First-principles data

formula	symmetry	functional	formation energy per atom [eV/atom]
sodium mercury tin telluride Na₂HgSnTe₄	#82	r2SCAN+rVV10	-0.51
lithium indium sulfide LiIn₅S₈	#216	r2SCAN+rVV10	-0.89